First-principles data

With rVV10, we obtain for monoclinic GaBrI₂ [C2/m] (at 1.5 GPa) (remark: without LO-TO splitting) a highest optical phonon frequency at Γ of 267 1/cm.

With SCAN, we obtain for Ca4SSe3 [Cmmm] (remark: doubtful: it includes the strain energy of another functional's geometry) an E_f of -2.32 eV/atom.